Relaxed structures from a DFT study of the aqueous equilibrium [Sc(HSO4)(H2O)6]²⁺ ⇌ [Sc(SO4)(H2O)5]⁺ + H2O + H⁺; ligand, in any protonation state: sulfate

They can include metastable forms and fragments. Learned potentials proposed many of the starting structures.

A dissolved species (15 H, 11 O, 1 S and 1 Sc atoms, charge +2, singlet), relaxed in B3LYP-D4 in a continuum of water:
28
pbc="F F F"
Sc 0.294 -0.111 -0.298
O -0.634 -0.938 1.458
S -1.352 -0.517 2.691
O -2.743 0.04 2.171
O -1.686 -1.622 3.547
O -0.642 0.584 3.332
O -1.199 -0.595 -1.844
O 2.217 -0.687 0.605
O 0.735 1.708 -1.474
O 0.856 1.438 1.225
O -1.662 1.261 0.036
O 1.617 -0.75 -2.051
O 0.247 -2.368 -0.469
H 0.172 -2.847 0.371
H 1.255 -0.647 -2.946
H 0.262 2.539 -1.304
H -1.415 0.04 -2.547
H 0.783 2.383 1.022
H 2.778 0.01 0.981
H -2.281 1.288 -0.713
H -1.143 -1.469 -2.264
H 2.512 -0.375 -2.081
H 0.43 1.31 2.106
H 0.861 1.656 -2.435
H 0.983 -2.769 -0.96
H -1.481 2.191 0.254
H 2.802 -1.358 0.219
H -2.565 0.606 1.368

A dissolved species (13 H, 10 O, 1 S and 1 Sc atoms, charge +2, singlet), relaxed in B3LYP-D4 in a continuum of water:
25
pbc="F F F"
Sc -0.06 0.527 -0.166
O 0.346 -0.352 1.696
S 0.332 -1.707 2.331
O 1.471 -2.508 1.572
O 0.748 -1.674 3.703
O -0.936 -2.366 2.058
O 1.721 1.187 -1.248
O 0.873 2.154 1.005
O -1.794 -0.812 -0.02
O 0.803 -1.459 -0.885
O -0.784 0.727 -2.216
O -1.708 1.886 0.197
H 0.945 3.037 0.605
H -1.741 0.711 -2.381
H 1.961 0.834 -2.121
H -2.131 -1.232 -0.828
H 0.176 -2.052 -1.337
H -2.595 1.697 -0.152
H 2.551 1.35 -0.771
H -1.586 2.849 0.166
H 0.551 2.291 1.912
H 1.587 -1.416 -1.46
H -1.73 -1.515 0.667
H -0.375 0.2 -2.923
H 1.375 -2.356 0.596

A dissolved species (11 H, 9 O, 1 S and 1 Sc atoms, charge +2, singlet), relaxed in B3LYP-D4 in a continuum of water:
22
pbc="F F F"
Sc 0.08 0.337 0.057
O -0.292 -1.077 -1.652
S -1.426 -1.806 -1.032
O -1.723 -1 0.179
O -2.528 -2.124 -1.878
O -0.869 -3.196 -0.539
O 1.531 1.503 1.164
O -1.015 0.964 1.803
O -1.034 1.849 -0.966
O 1.008 -1.486 0.885
O 1.623 0.727 -1.396
H -0.092 -3.053 0.051
H 2.474 1.514 0.929
H 1.488 1.599 2.131
H -1.935 0.681 1.932
H -0.925 1.841 2.214
H -1.929 2.111 -0.693
H -0.979 1.969 -1.929
H 0.948 -1.622 1.847
H 1.933 -1.668 0.644
H 1.548 0.377 -2.3
H 2.116 1.562 -1.452

A dissolved species (15 H, 11 O, 1 S and 1 Sc atoms, charge +2, singlet), relaxed in B3LYP-D4 in a continuum of water:
28
pbc="F F F"
Sc -0.34 0.116 -0.24
O 1.012 -1.547 0.01
S 1.911 -2.154 1.029
O 3.117 -1.133 1.152
O 2.502 -3.387 0.588
O 1.238 -2.208 2.322
O -1.118 2.012 0.6
O -0.637 -0.278 1.94
O -2.026 0.808 -1.614
O 0.747 1.421 -1.649
O 1.587 1.052 0.874
O -0.186 -1.019 -2.187
O -1.93 -1.398 -0.017
H 2.74 -0.208 1.138
H -0.668 2.464 1.332
H -1.44 2.708 0.006
H -0.587 0.446 2.584
H -0.069 -1.001 2.296
H -2.918 0.834 -1.231
H -1.912 1.651 -2.083
H 0.654 1.237 -2.598
H 0.715 2.387 -1.544
H 1.413 1.462 1.739
H 2.049 1.731 0.353
H -0.987 -1.031 -2.735
H 0.116 -1.938 -2.107
H -2.466 -1.389 0.792
H -2.518 -1.64 -0.751

A dissolved species with 12 outer waters (39 H, 23 O, 1 S and 1 Sc atoms, charge +2, singlet), relaxed in B3LYP-D4 in a continuum of water:
64
pbc="F F F"
Sc -0.395 -0.628 0.325
O -1.431 -1.829 1.77
S -2.018 -2.041 3.113
O -3.565 -1.934 2.93
O -1.783 -3.393 3.582
O -1.595 -0.988 4.03
O -2.176 -1.417 -0.874
O 1.615 -1.051 1.039
O 0.684 1.36 -0.197
O -0.161 0.509 2.263
O -2.085 0.904 0.316
O 0.256 -0.61 -1.844
O 0.107 -2.847 -0.205
H 0.042 -3.477 0.563
H -0.097 -1.362 -2.346
H 0.628 2.056 0.503
H -2.621 -0.795 -1.486
H -0.161 1.489 2.288
H 2.189 -0.348 1.444
H -2.616 0.908 -0.522
H -2.075 -2.263 -1.371
H 1.227 -0.564 -2.07
H -0.675 0.179 3.03
H 0.277 1.769 -0.989
H 1.029 -2.945 -0.534
H -1.834 1.848 0.412
H 2.2 -1.631 0.5
H -3.834 -0.983 2.596
O -3.205 0.815 -2.135
H -2.507 1.383 -2.528
H -4.06 1.215 -2.354
O -0.715 1.94 -2.581
H -0.324 2.376 -3.353
H -0.409 1.008 -2.618
O 2.777 -2.699 -0.793
H 3.527 -3.308 -0.732
H 2.992 -2.032 -1.488
O -0.042 -4.687 1.774
H -0.618 -4.328 2.481
H 0.821 -4.818 2.197
O 3.416 1.458 -0.688
H 3.717 2.343 -1.005
H 2.441 1.523 -0.57
O -1.644 -3.824 -2.063
H -0.863 -3.676 -1.483
H -1.303 -3.771 -2.969
O -4.142 0.376 2.062
H -4.143 1.036 2.774
H -3.4 0.633 1.46
O 3.366 0.771 1.981
H 3.549 1.137 1.083
H 2.957 1.5 2.472
O 0.151 3.178 1.752
H -0.499 3.621 1.164
H 0.765 3.857 2.067
O 2.877 -0.538 -2.411
H 3.159 -0.405 -3.328
H 3.228 0.228 -1.885
O 4.366 3.892 -1.562
H 3.925 4.237 -2.355
H 4.268 4.599 -0.904
O -1.66 3.625 -0.24
H -1.414 3.309 -1.13
H -2.487 4.117 -0.354

A dissolved species with 12 outer waters (37 H, 22 O, 1 S and 1 Sc atoms, charge +2, singlet), relaxed in B3LYP-D4 in a continuum of water:
61
pbc="F F F"
Sc -0.365 0.504 0.249
O -0.466 -0.692 2.012
S -1.224 -1.614 2.895
O -0.383 -2.922 2.936
O -1.267 -1.119 4.259
O -2.529 -1.923 2.322
O 1.793 0.075 0.682
O -0.029 2.023 1.789
O -2.341 -0.349 0.111
O 0.071 -1.252 -1.008
O 0.835 1.505 -1.337
O -1.667 2.142 -0.385
H 0.261 1.693 2.676
H 0.404 2.06 -2.039
H 2.422 0.748 0.385
H -2.822 -0.498 -0.759
H -0.592 -1.721 -1.587
H -2.172 1.994 -1.222
H 2.088 -0.181 1.596
H -1.293 3.054 -0.471
H 0.627 2.698 1.492
H 0.893 -1.162 -1.546
H -2.587 -1.062 0.737
H 1.473 0.913 -1.801
H 0.004 -3.154 1.981
O -2.721 1.856 -2.903
H -3.468 2.423 -3.15
H -1.913 2.326 -3.217
O 0.643 -3.394 0.693
H 1.595 -3.346 0.979
H 0.496 -2.606 0.118
O 1.661 3.618 0.354
H 2.577 3.9 0.494
H 1.686 2.896 -0.309
O 3.053 -3.093 1.838
H 3.825 -2.911 1.281
H 2.9 -2.263 2.339
O 2.294 -0.534 -2.431
H 3.178 -0.754 -2.095
H 2.34 -0.664 -3.392
O -1.576 -2.73 -2.506
H -1.557 -3.541 -1.933
H -1.172 -2.988 -3.348
O 0.65 0.958 4.233
H -0.068 0.323 4.442
H 0.763 1.509 5.022
O -3.469 -0.732 -2.23
H -3.154 0.094 -2.656
H -2.854 -1.446 -2.508
O -0.329 3.152 -3.138
H 0.198 3.493 -3.877
H -0.42 3.891 -2.492
O -1.373 -4.768 -0.72
H -0.589 -4.483 -0.204
H -1.144 -5.643 -1.07
O -0.58 4.611 -0.84
H -0.986 5.44 -0.544
H 0.275 4.524 -0.358
O 2.63 -0.597 3.146
H 1.976 -0.067 3.664
H 3.496 -0.214 3.354
